First-principles data

(1 1 0) MnIr4 surface in I4/m, 12.7 Å thick film by GGA-PBEsol (remark: not the ground state) -> mean density of states in a window of roughly ±0.2 eV centred on EF 1.085 states/eV per atom, near-EF spin polarization 12.46 %, largest atomic spin magnetic moment 2.696 μB
ZrMnGe in I4/mmm, (100) surface, 11.3 Å film by r2SCAN+rVV10 -> mean density of states in a window of roughly ±0.2 eV centred on EF 0.670 states/eV per atom, near-EF spin polarization -2.81 %, largest atomic spin magnetic moment 4.279 μB
HfZr2STe5 in Cm by rev-vdW-DF2 -> mean density of states in a window of roughly ±0.2 eV centred on EF 0.266 states/eV per atom
(11-20) SrPdAs surface in P6_3/mmc, 6.4 Å thick film by GGA-PBEsol -> mean density of states in a window of roughly ±0.2 eV centred on EF 1.163 states/eV per atom
TiWCu, (100) film, about 8 Å thick (on the ordered crystal's own axes) by HSE12s -> mean density of states in a window of roughly ±0.2 eV centred on EF 0.726 states/eV per atom
(1 0 1) Hf4SiP surface in P4/mcc, 6.0 Å thick film by BLYP -> mean density of states in a window of roughly ±0.2 eV centred on EF 0.827 states/eV per atom
TaPtSe3Te in Cm, sheet, 3 layers by HSE06+D3(BJ) -> mean density of states in a window of roughly ±0.2 eV centred on EF 0.453 states/eV per atom
(0 1 0) CoAl2Si2 surface in C2/m, 7.3 Å thick film by r²SCAN -> mean density of states in a window of roughly ±0.2 eV centred on EF 0.289 states/eV per atom
(1 0 0) HfWTi2O8 surface in Cmmm, 9.9 Å thick film by GGA-PBEsol (remark: doubtful: the cells may differ in a second way, such as a distortion that only some of them made, so their differences needn't come from the stated change) -> mean density of states in a window of roughly ±0.2 eV centred on EF 0.484 states/eV per atom
ScRu2P2 in I4/mmm, (100) surface, 7.9 Å film by r2SCAN+SOC -> mean density of states in a window of roughly ±0.2 eV centred on EF 0.491 states/eV per atom
Sc3NiZn2 in P4/mmm, (110) surface, 9.1 Å film by DFT-LDA -> mean density of states in a window of roughly ±0.2 eV centred on EF 0.922 states/eV per atom
(10-10) Rh2Ga2Ge surface in P-3m1, 14.3 Å thick film by GGA-PBEsol -> mean density of states in a window of roughly ±0.2 eV centred on EF 0.540 states/eV per atom
(0 1 0) Ba2InPbP surface in P2_1/m, 7.1 Å thick film by r²SCAN -> mean density of states in a window of roughly ±0.2 eV centred on EF 0.806 states/eV per atom
(1 0 0) HfRhNiZn surface in I-4m2, 10.1 Å thick film by r2SCAN+rVV10 -> mean density of states in a window of roughly ±0.2 eV centred on EF 0.523 states/eV per atom
CrRh2 in P-62m, (10-10) surface, 12.2 Å film by GGA-PBEsol -> mean density of states in a window of roughly ±0.2 eV centred on EF 1.262 states/eV per atom, near-EF spin polarization 8.87 %, largest atomic spin magnetic moment 2.263 μB
TiV2Si6 in C222 by HSE -> mean density of states in a window of roughly ±0.2 eV centred on EF 0.240 states/eV per atom
Ti4BiN2S in P-6m2, (11-20) surface, 6.4 Å film by GGA-PBEsol -> mean density of states in a window of roughly ±0.2 eV centred on EF 0.681 states/eV per atom
CrB-type YGe in Cmcm, (110) surface, 11.8 Å film by mBEEF -> mean density of states in a window of roughly ±0.2 eV centred on EF 0.654 states/eV per atom
HfAgGe2 in P4/nmm, (100) surface, 7.7 Å film by GGA-PBEsol -> mean density of states in a window of roughly ±0.2 eV centred on EF 0.603 states/eV per atom
CoAuSn6 in R-3 by HSEsol -> mean density of states in a window of roughly ±0.2 eV centred on EF 0.399 states/eV per atom
Ta2Pt4Ni3 in C2/m, (001) surface, 22.6 Å film by r²SCAN -> mean density of states in a window of roughly ±0.2 eV centred on EF 0.763 states/eV per atom
(1 1 0) RuIrO4 surface in I4_1md, 11.2 Å thick film by r²SCAN -> mean density of states in a window of roughly ±0.2 eV centred on EF 0.623 states/eV per atom
(10-10) Mg3Y3IrPt2 surface in P-62m, 6.3 Å thick film by DFT-LDA (remark: doubtful) -> mean density of states in a window of roughly ±0.2 eV centred on EF 0.686 states/eV per atom
Cu3In2 in P-3m1 by r2SCAN+rVV10 -> mean density of states in a window of roughly ±0.2 eV centred on EF 0.231 states/eV per atom